First-principles data

rhombohedral HfTaC2 [R-3m, #166], boron-for-carbon substitution, 1 out of 14 by PBE → density of states N(E) averaged over approximately EF ± 0.4 eV 0.272 states/eV per atom